Pt2Y3 [P-3m1] by r²SCAN => nearest neighbours (Y–Pt) 2.95 Å
RaTeF [C2/m] by r2SCAN+rVV10 => nearest neighbours (Te–Te) 2.74 Å, nearest neighbours (Ra–F) 2.77 Å